Computed values

Formula; Space group; Functional; Result
BaCoN₃; Cmcm, No. 63; r²SCAN; "maximum spin-wave velocity 8.7 km/s; lowest magnon propagation speed 2.6 km/s"
CoFeLaSi₂; I4̄m2, No. 119; r²SCAN; maximum spin-wave velocity 39 km/s